1. reaction Mo((CH3)3CN)2Cl2* → Mo((CH3)3CN)2Cl* + Cl* on Mo(110): r²SCAN+rVV10//rev-vdW-DF2 (remark: the same calculation in rev-vdW-DF2 missed its lab check; it probably has a faster way to split; an earlier saddle may be higher) transition-state energy relative to the adsorbed reactant 0.06 eV, transition-state energy referenced to the vapor-phase reactant -6.06 eV
2. the reaction SiH2CH3* → CH3* + SiH2* on Si-terminated C54-TiSi2(111): RPBE//rev-vdW-DF2 transition-state energy relative to the adsorbed reactant 0.85 eV
3. CHCHC* fragmentation step giving CHC* + CH* on an Ru(10-11) slab: RPBE//rev-vdW-DF2 transition-state energy relative to the adsorbed reactant 0.58 eV
4. CHCHCCC* fragmentation step giving CHCHC* + C2* on a NiSi(111) slab with an Ni/Si mixed termination: rev-vdW-DF2 (remark: this method missed its lab check; the surface itself rearranges) transition-state energy relative to the adsorbed reactant 1.76 eV
5. dissociation step Mo(NH3)F3(ad) → MoF3(ad) + NH3(ad) on β-Mo2N(001) with mixed Mo/N termination: r²SCAN+rVV10//rev-vdW-DF2 (remark: the same calculation in rev-vdW-DF2 missed its lab check; may include the slab's own magnetism) transition-state energy relative to the adsorbed reactant 0.72 eV
6. reaction Ir(C2H4)2(Cp)* → Ir(C2H4)2* + (Cp)* on Ir(211): optB88-vdW//rev-vdW-DF2 (remark: the same calculation in rev-vdW-DF2 missed its lab check; it probably has a faster way to split; DFT didn't follow the whole path) transition-state energy relative to the adsorbed reactant 0.56 eV, transition-state energy referenced to the vapor-phase reactant -2.95 eV
7. reaction Al(N(CH3)2)I* → Al(N(CH3)2)* + I* on Al-terminated θ-CuAl2(001): optB88-vdW//rev-vdW-DF2 (remark: the same calculation in rev-vdW-DF2 missed its lab check; the surface itself rearranges) transition-state energy relative to the adsorbed reactant 0.60 eV
8. the reaction RhCl(CO)2* → RhCl(CO)* + CO* on Rh(111) precovered with 6.0 CH3 per nm², 1.01 nm² cell: r²SCAN+rVV10//rev-vdW-DF2 (remark: the same calculation in rev-vdW-DF2 missed its lab check on clean surfaces' barriers; the barrier may be too high, as the path starts above the reactants' lowest state; the layer rearranges into a higher form than its reference, and a lower one may exist; the search may have missed a lower arrangement of the layer; the slab's lower magnetic state isn't used) transition-state energy relative to the adsorbed reactant 0.34 eV, transition-state energy referenced to the vapor-phase reactant -3.24 eV, transition-state destabilization relative to the clean surface, both energies referenced to the gas (positive = less stable) 0.58 eV